DFT results

rutile SnO2 (401)[010] symmetric tilt grain boundary by hybrid DFT (HSE06) (remark: not checked against measurements; a lower structure may exist; the cut leaves faces that lie above the crystal's plain ones) -> work of separation 1.96 J m-2
non-crystalline InGaZnO4, O atom (bonded to 2 Ga and 1 Zn at 1.93 to 1.97 Å), defect-free, quenched sample 4 by HSE06 on r2SCAN geometries (remark: such values missed their lab check; a learned potential made the glass) -> C_Q(¹⁷O) 5.56 MHz
diamond cubic elemental silicon, substitutional molybdenum dopant, in its lowest form at each charge by DFT (r2SCAN) -> elastic dipole P at charge 0, with Pij = P δij (positive for expansion of the host) 3.6 eV
homogeneous gas reaction ScCl3 + SiH3 → ScCl2 + SiH3Cl (abstraction route) by r2SCAN-D4//ωB97X-D3(BJ) (remark: the same calculation in ωB97M-V missed its lab check on activation energies; the saddle lies below the separated products) -> H(TS) − H(separated reactants) at 298 K on the doublet (S = 1/2) surface -23.4 kJ mol⁻¹